Calculated properties

At the PBEsol level, SrPtF₆ [Fm-3m, No. 225] (ε_biax = +4.5% in the (001) plane, all other strains zero) shows an energy relative to the unstrained structure of 27.75 meV atom⁻¹ and an average in-plane stress (tensile positive) of 4.308 GPa.
At the r²SCAN level, Zr₂Co₂Li [Immm, No. 71] (-3% uniaxial deformation along [010]) shows an energy relative to the unstrained structure of 6.300 meV atom⁻¹ and a uniaxial stress (tension positive) of -4.118 GPa.